At the HSE06 on r2SCAN geometries level, an In atom (bonded to 5 O; 3.80 Å from the defect) at interstitial H (charge -1; as H on metal; nearest metals In at 2.0 Å, In at 2.1 Å, In at 2.3 Å, Zn at 2.8 Å and Ga at 3.4 Å) in amorphous mixed oxide of indium, gallium and zinc in the atomic proportions 5:1:3 (remark: such values missed their lab check, which had only other elements; a learned potential made the glass; usually not the lowest form at this charge) shows a ¹¹⁵In quadrupolar coupling constant C_Q of -166 MHz. According to B2GP-PLYP-D3(BJ)//ωB97X-D3(BJ), the gas-phase ion-pair formation e⁻ + SiH3(nBu) → SiH2(nBu)⁺ + H⁻ + e⁻ (remark: not checked against measurements) has a thermochemical threshold at 0 K of 9.98 eV. According to transition-state theory on rev-vdW-DF2//r2SCAN+rVV10 (no better than guessing on published processes), the initial uptake of RuO4 after the inhibitor pyridine (100 Pa; a full layer wherever it stays) on pristine TiN(100) against an amorphous SiO₂ surface carrying 4.1 OH groups per nm² (precursor pressure of 10 Pa) (remark: this method missed its lab check on sticking probabilities; first steps on ideal surfaces, not a film's selectivity; one patch of a glass that a learned potential made; the limits are for a further step that takes 1 s or no time; the slab has a lower form; this approach missed its lab check on selectivity; uptake on TiN(100) may be too high) has a lower bound on log₁₀(r_TiN(100)/r_SiO₂) at 150 °C of 12.2, a lower bound on log₁₀(r_TiN(100)/r_SiO₂) at 250 °C of 10.7, a lower bound on log₁₀(r_TiN(100)/r_SiO₂) at 350 °C of 9.6, an upper bound of the log10 uptake-rate ratio of TiN(100) to SiO₂ at 150 °C of 24.7, an upper bound of the log10 uptake-rate ratio of TiN(100) to SiO₂ at 250 °C of 23.1 and an upper bound of the log10 uptake-rate ratio of TiN(100) to SiO₂ at 350 °C of 21.9. According to r2SCAN meta-GGA, an O atom (bonded to 1 Ga and 3 Zn; 3.29 Å from the defect) at interstitial H (charge -1; as H on metal; nearest metals Zn at 1.7 Å, In at 1.9 Å, Zn at 2.7 Å, In at 2.9 Å and Ga at 3.3 Å) in amorphous InGaZnO4 (remark: not checked against measurements; a learned potential made the glass; usually not the lowest form at this charge; includes a lasting rearrangement of the glass; without the cell's charged background, about 0.2 eV higher per unit of positive charge; with the core hole its sign may differ) has an initial-state chemical shift of the O 1s binding energy from its mean in the defect-free film of 0.73 eV and an O 1s BE shift (initial state only, same atom, defective minus pristine) of -0.26 eV. At the ωB97M-V//ωB97X-D3(BJ) level, the gas-phase dissociation GaCl2(NMe2)⁺ → GaCl(NMe2) + Cl⁺ (remark: not checked against measurements) shows a dissociation energy D_0 of 8.99 eV. At the r2SCAN+rVV10 level, the reaction BH2* → BH* + H* (decomposition of an adsorbed fragment; the group's H moves to a surface Si atom that is three or more bonds from its site, and its B atom bonds to a surface Si atom that is two bonds from its site) at the two atoms of one dimer (Si-BH2 and Si-H) on otherwise clean silicon (001)-2×1 surface with one phosphorus atom just beneath the site (cell cross-section 2.36 nm² parallel to the surface) (remark: its electronic state is in doubt; the surface rearranged as it relaxed) shows a transition-state interatomic distance of the H–Si bond made in the reaction of 1.71 angstrom, a transition-state interatomic distance of the B–Si bond made in the reaction of 2.05 angstrom, a d(B–H) at the TS (bond cleaved) of 1.53 angstrom and a lower bound on the imaginary frequency of the transition state of 458 1/cm. At the LDA on r2SCAN+rVV10 geometries level, a short-circuited CoSi₂(001)/Hf₀.₅Zr₀.₅O₂(001)/CoSi₂(001) capacitor with a ferroelectric Pca2_1 film and Si-terminated electrodes (t = 12 cation layers, ordered alloy, fluorite CoSi₂ strain-matched to the film, abrupt monodomain model, P = 0 for cubic fluorite) (remark: not checked against measurements; the electrode is strained by up to 5.1%) shows an out-of-plane electric field E_film (negative if opposed to the polarization P) of 0.0 MV/cm. According to HSE06 hybrid DFT, F interstitial migration in cubic scandia (path: the lowest for long-range travel, charge -1) (remark: not checked against measurements) has a lowest principal value of the elastic dipole difference, saddle point minus orientation-averaged ground state (positive = expansive) of -1.3 eV, an intermediate principal value of the saddle-point elastic dipole tensor relative to the orientation-averaged ground state (positive = expansive) of -0.5 eV and a highest principal value of the activation elastic dipole tensor (saddle point minus orientation-averaged ground state, positive for expansion) of 6.0 eV. At the r2SCAN-D4//ωB97X-D3(BJ) level, the gas-phase ion-pair formation e⁻ + SnMe2I → SnMeI⁺ + CH3⁻ + e⁻ (remark: not checked against measurements) shows a thermochemical threshold at 0 K of 9.56 eV. According to ωB97M-V/SMD//B3LYP-D4, the aqueous cleavage of the Ga-O bond of Ga(OH)2(H2O)-OSi(OH)3 (a cluster model of a silicate of Ga) by water (+3 explicit H2O, pure H2O, hydrolysis) (remark: this method missed its lab check; the change with temperature is unreliable; rough, as its top isn't a saddle; the metal has fewer neighbors than in many solids, so may react far more easily than its film; the metal may hold too few waters; ωB97M-V's barriers on metals are below measured ones; forms with a further bridge, which can be much lower, were left out) has a ΔG‡(80 °C, largest rise from reactants or any earlier minimum) of 32.7 kJ/mol, a log10 of the Eyring rate constant per bond (s⁻¹) in pure water at 80 °C of 8.0, a ΔG‡(160 °C, largest rise from reactants or any earlier minimum) of 42.4 kJ/mol and a log10 of the Eyring rate constant per bond (s⁻¹) in pure water at 160 °C of 7.8. According to optB88-vdW//r2SCAN+rVV10, MoO2Cl2 adsorbed on a full inhibitor layer of ethanethiol (bound by EtSH → C2H5S* + ½ H2; 5.0 per nm²) on clean (100)-oriented TiN surface (cell footprint 1.78 nm²) (remark: not checked against measurements) has a molecular adsorption energy, E(surface + molecule) − E(surface) − E(molecule) of -0.36 eV. At the r2SCAN+rVV10 on rescaled PBEsol geometries level, the (404̄1) surface of ruthenium metal (Ru) (space group P6₃/mmc) (vicinal surface without reconstruction, (101̄0) terraces ending in two closely spaced planes, edge termination ranked second in stability by PBEsol, whose most undercoordinated atom is 6-coordinate Ru) (remark: not checked against measurements; run without spin, though a magnetic state lies lower) shows a work function Φ of 4.60 eV. Experiment gives Ru (hcp, P63/mmc) a work function of 4.71 eV (298 K). According to r2SCAN on r2SCAN+rVV10 geometries, a C atom (bonded to 2 O and C, and to Ru of the surface) of intact adsorbed acetic acid on RuAl(110) (clean surface) (surface concentration Γ = 1.00 nm⁻²) has a ground-state QTAIM charge of C of 0.94 e, an atoms-in-molecules (AIM) charge on C with the core vacancy present and its charge counted of -0.01 e and an adsorbate's uptake of Bader electrons in response to core ionisation (overstates the charge transfer) of 0.84. At the ωB97M-V without VV10//ωB97X-D3(BJ) level, gaseous CrO2Br2 (name: dibromodioxochromium) (remark: not checked against measurements) shows a static isotropic electronic polarizability α_iso of 12.6 Å^3. At the G0W0@r2SCAN + r2SCAN relaxation energies level, Sb at the In position in ordered In₀.₁₂₅Al₀.₈₇₅N (space group Cm) (ordered alloy) (remark: the host's gap may be too narrow; not converged with the cell's size; not checked against measurements) shows a (2+/1+) level relative to the valence band maximum of 3.39 eV and a (1+/0) level relative to the valence band maximum of 3.45 eV. At the HSE06 ΔSCF on r2SCAN+rVV10 geometries level, a surface Sb atom (bonded to 3 Ga; level with the surface's top heavy atom; one of 6 alike) of GaSb(110) (clean surface) (remark: the substrate's Sb line converged slowly; less sure, as electrons probably drifted into a level that the hole pulls down) shows a Sb 3d5/2 chemical shift referenced to the substrate's own Sb 3d5/2 line of -0.29 eV.